Calculated properties

Task: estimate the r2SCAN+U and HSE06 result for monoclinic Ca1 Ni2 O8 P2 in C2/c.
Answer: frequency of the most intense IR-active phonon 1031 cm-1, integrated IR intensity (strongest peak) 1022 km/mol, total intensity of the IR-active modes 8514 km/mol and highest polar longitudinal optical phonon frequency 1180 cm-1

Task: estimate the r2SCAN+rVV10 and r2SCAN result for monoclinic potassium hexabromotellurate.
Answer: frequency of the most intense IR-active phonon 184 cm-1, integrated IR intensity (strongest peak) 288 km/mol, total intensity of the IR-active modes 1165 km/mol and highest polar longitudinal optical phonon frequency 223 cm-1